Computed values

MgPd5Al4 in P4/mmm; HSEsol; theoretical energy gap: 0.00 eV
Ni2As in Fm-3m, Fe replacing Ni, 1 of 16 replaced; r²SCAN+rVV10; density of states within about 0.4 eV of the Fermi energy: 0.703 states/eV per atom; largest atomic spin magnetic moment: 2.297 μ_B
Sc4Zn3Al in R-3m; DFT-PBEsol (remark: without LO-TO splitting); top zone-centre optical mode: 298 cm-1
Ag4Si in P-421c, (110) surface, 7.7 Å thick; SCC-DFTB (tight binding) (remark: doubtful); E_surf: 0.79 J/m^2
InAl2NP2 in I-4m2, neutral Li in an interstitial position, 30 atoms per supercell; DFT-HSE06; theoretical largest energy gap near the Fermi level: 0.838 eV; theoretical ε(lowest unoccupied) − ε(highest occupied): 0.000 eV
CsRbMgMnF6 in Pmmm; rSCAN (remark: doubtful: it includes the strain energy of another functional's geometry); mixing energy relative to Rb2MgMnF6 and Cs2MgMnF6 in the P4/mmm structure: 2.074 meV atom⁻¹
B5N3As2 in Cm; revTPSS (remark: doubtful: it includes the strain energy of another functional's geometry); formation energy from the elements: -0.15 eV atom⁻¹
RuPtP, (110)-oriented film, approx. thickness 8 Å, Ir instead of the outermost Pt; DFT-HSE06; density of states within about 0.2 eV of the Fermi energy: 0.395 states/eV per atom
BaZn2Si2O7 in Cmcm; DFT-HSE06; theoretical largest energy gap near the Fermi level: 5.254 eV; theoretical ε(lowest unoccupied) − ε(highest occupied): 5.254 eV
CrRh3 in I4/mmm, (100) surface, 7.5 Å film; TASK (remark: doubtful); work function Φ: 4.37 eV
FrPbBi in Imm2; PET-MAD-S 1.6 (machine-learned potential) (remark: doubtful: it relaxed to a cell whose proportions differ from the given one's by over 8%); V/N: 44.4 Å³/atom
Ta5Mo4Co, (110)-oriented film, approx. thickness 9 Å, Ru instead of the outermost Co; BEEF-vdW (remark: doubtful); work function Φ: 4.84 eV
WMoGeSi3 in P4mm, neutral Mo-on-W antisite, 24 atoms per supercell; DFT-PBEsol; density of states within about 0.4 eV of the Fermi energy: 0.156 states/eV per atom
Cs2SrMnBr6 in P-3m1, neutral Li in an interstitial position, 30 atoms per supercell; N12; net spin magnetisation per cell: 14 μ_B; largest atomic spin magnetic moment: 4.279 μ_B
TiNb3Co8 in P3m1, neutral Co vacancy (site 2 of 4), 36-atom cell, from the pure elements; PET-OMat-S (machine-learned potential); defect formation energy: 2.03 eV
Ga2AlN3 in Cc, neutral Ga vacancy (site 1 of 2), relative to the pure elements, supercell of 36 atoms; PET-OMat-S (machine-learned potential); defect formation energy: 7.25 eV
NiSn2 in Pnma, (010) surface, 8.0 Å film; TM; density of states within about 0.2 eV of the Fermi energy: 0.568 states/eV per atom
FeIr3Zn2 in Cmmm, (010) surface, 12.7 Å thick; DFT-HSE06; density of states within about 0.2 eV of the Fermi energy: 0.344 states/eV per atom; spin polarization around the Fermi energy: -4.04 %; largest atomic spin magnetic moment: 3.683 μ_B
Sc4CS3 in Cmmm; BLYP; formation energy from the elements: -1.68 eV atom⁻¹
Ti6Bi2N in P-3m1; PET-OMAD-S (machine-learned potential); isotropic shear modulus μ (Hill approximation): 32.60 GPa; aggregate Young's modulus Y (VRH): 89.07 GPa; second-order elastic constant C11: 156.5 GPa; second-order elastic constant C12: 75.05 GPa; second-order elastic constant C13: 82.33 GPa; second-order elastic constant C33: 221.5 GPa
Hf6CoP2 in P31m, Mo replacing Hf (14-fold site), 1 of 18 replaced; GAM; energy of substitution: 0.32 eV
SrPtZn in P4/nmm, (100) surface, 10.8 Å thick; GAM (remark: doubtful: it includes the strain energy of another functional's geometry); E_surf: 0.63 J/m^2
SrPt2As2 in P21/c, (010) surface, 8.9 Å thick; DFT-HSE06 (remark: doubtful: it includes the strain energy of another functional's geometry); E_surf: 0.66 J/m^2
Sc2ZnAl3 in P63/mmc, (10-10) surface, 13.8 Å thick; MACE-MPA-0 (machine-learned potential); E_surf: 1.39 J/m^2